LDA predicts that SnZrS4 (P-4m2) (remark: doubtful) has a density of states N(E) averaged over approximately EF ± 0.2 eV of 0.128 states/eV per atom.
LDA gives C15 Al2Sc (+4.5% biaxial strain in the (001) plane, other dimensions held) a density of states N(E) averaged over approximately EF ± 0.2 eV of 0.645 states/eV per atom, a total energy per atom referenced to zero strain of 47.68 meV atom⁻¹ and a direction-averaged in-plane stress σip (positive for tension) of 8.872 GPa.
rev-vdW-DF2 predicts that InGaNBi (P3m1) (+1.12% shear strain between [11-20] and [1-100]) has a density of states N(E) averaged over approximately EF ± 0.2 eV of 0.202 states/eV per atom, an average Fermi velocity of 9.493 10⁵ m/s, a total energy per atom referenced to zero strain of 0.228 meV atom⁻¹ and a shearing stress (τ) of 0.272 GPa.
PW91 gives B2NSb (P-4m2) a density of states N(E) averaged over approximately EF ± 0.2 eV of 0.348 states/eV per atom and an average Fermi velocity of 6.679 10⁵ m/s.
WC+SOC gives CrRe2 (P-3m1) a density of states N(E) averaged over approximately EF ± 0.2 eV of 1.090 states/eV per atom and an average Fermi velocity of 4.032 10⁵ m/s.
LDA gives an ultrathin sheet of Sn2ZrHfTe8 (-1.5% biaxial strain in its plane) a density of states N(E) averaged over approximately EF ± 0.2 eV of 0.387 states/eV per atom.
LAK gives SnCuPd2 (P-6m2) a density of states N(E) averaged over approximately EF ± 0.2 eV of 0.370 states/eV per atom and an average Fermi velocity of 6.854 10⁵ m/s.
LDA predicts that Sr2TiRuO6 (I4/m) (+0.8% biaxial strain in the (001) plane) has a density of states N(E) averaged over approximately EF ± 0.2 eV of 0.390 states/eV per atom, a spin polarisation in the vicinity of the Fermi level of -25.76 % and a largest single-site spin moment (m_max) of 1.126 μB.
LDA gives a sheet of CoO2 (+3.2% uniaxial strain in its plane, at right angles to a shortest lattice vector, other dimensions held) a density of states N(E) averaged over approximately EF ± 0.2 eV of 0.822 states/eV per atom.
r²SCAN gives Nb2TaZr2N5 (R3m) (-2.25% biaxial strain in the (0001) plane) a density of states N(E) averaged over approximately EF ± 0.2 eV of 0.402 states/eV per atom.
PBE+D3(BJ) predicts that Bi2Te (P4/nmm) (at 2 GPa) has a density of states N(E) averaged over approximately EF ± 0.2 eV of 0.571 states/eV per atom.
r²SCAN gives FeLaPS (P4/nmm) a density of states N(E) averaged over approximately EF ± 0.2 eV of 0.497 states/eV per atom.
PBEsol gives Cd3Ni3Te4 (Pm) a density of states N(E) averaged over approximately EF ± 0.2 eV of 0.479 states/eV per atom.
r2SCAN+D4 predicts that Al5CuAg4 (P-6m2) (+3.38% shear strain between [11-20] and [0001]) has a density of states N(E) averaged over approximately EF ± 0.2 eV of 0.241 states/eV per atom.
PBEsol gives Na3Sb (Pmm2) (at 4 GPa) (remark: doubtful) a density of states N(E) averaged over approximately EF ± 0.2 eV of 0.190 states/eV per atom and an average Fermi velocity of 7.560 10⁵ m/s.
PBEsol gives Co6NbTi (P-6m2) (+2.25% shear strain between [0001] and [1-100]) a density of states N(E) averaged over approximately EF ± 0.2 eV of 1.169 states/eV per atom, a largest single-site spin moment (m_max) of 0.000 μB, a total energy per atom referenced to zero strain of 2.022 meV atom⁻¹ and a shearing stress (τ) of 2.506 GPa.
LDA gives molybdenum mononitride (MoN) (I4/mmm) a density of states N(E) averaged over approximately EF ± 0.2 eV of 0.435 states/eV per atom, an average Fermi velocity of 5.237 10⁵ m/s and an energy relative to the P63mc phase of 360.4 meV atom⁻¹.
AM05 predicts that CSi7 (Amm2) (+1% uniaxial strain along [010]) has a density of states N(E) averaged over approximately EF ± 0.2 eV of 0.108 states/eV per atom.
revPBE predicts that Ni2PtTiSi4 (Pm) (at 10 GPa) has a density of states N(E) averaged over approximately EF ± 0.2 eV of 0.562 states/eV per atom.
optB88-vdW predicts that Mo4Cr2NbHf (P4/mmm) (+1% uniaxial strain along [001]) (remark: doubtful: the average over energy may be far from the value at the Fermi level itself, and can even change the other way) has a density of states N(E) averaged over approximately EF ± 0.2 eV of 0.732 states/eV per atom.
PBEsol gives niobium (Nb) (Im-3m) a density of states N(E) averaged over approximately EF ± 0.2 eV of 1.468 states/eV per atom and an average Fermi velocity of 5.747 10⁵ m/s.
PBE gives CrMoN2 (R-3m) (remark: not the ground state) a density of states N(E) averaged over approximately EF ± 0.2 eV of 0.577 states/eV per atom, an average Fermi velocity of 3.830 10⁵ m/s, a spin polarisation in the vicinity of the Fermi level of 39.67 % and a largest single-site spin moment (m_max) of 2.315 μB.
SCAN predicts that NiCo2 (I4/mcm) has a density of states N(E) averaged over approximately EF ± 0.2 eV of 0.971 states/eV per atom, a spin polarisation in the vicinity of the Fermi level of -72.65 % and a largest single-site spin moment (m_max) of 1.989 μB.
LDA gives GeSi4C5 (R3m) (at 1.5 GPa) a density of states N(E) averaged over approximately EF ± 0.2 eV of 0.161 states/eV per atom.
PBEsol predicts that CuRuNb2 (P4/mmm) has a density of states N(E) averaged over approximately EF ± 0.2 eV of 0.811 states/eV per atom and an average Fermi velocity of 3.243 10⁵ m/s.
PBE gives TiZrHf2N4 (Cm) (-1.5% biaxial strain in the (001) plane) a density of states N(E) averaged over approximately EF ± 0.2 eV of 0.337 states/eV per atom.
LDA gives TlAsGe2N4 (I-4) (at 4 GPa) a density of states N(E) averaged over approximately EF ± 0.2 eV of 0.698 states/eV per atom.
PW91 predicts that SrZrAu2Ga2 (Imm2) (at 0.5 GPa) has a density of states N(E) averaged over approximately EF ± 0.2 eV of 0.604 states/eV per atom.
AM05 predicts that Nb4W3 (R-3m) has a density of states N(E) averaged over approximately EF ± 0.2 eV of 0.967 states/eV per atom.
PBE predicts that ZrTiC2 (Pmmn) has a density of states N(E) averaged over approximately EF ± 0.2 eV of 0.143 states/eV per atom.
PBE predicts that CdHgTe2 (R-3m) has a density of states N(E) averaged over approximately EF ± 0.2 eV of 0.575 states/eV per atom and an average Fermi velocity of 5.861 10⁵ m/s.
PBE predicts that K6CSe (P-6m2) (remark: doubtful) has a density of states N(E) averaged over approximately EF ± 0.2 eV of 0.443 states/eV per atom.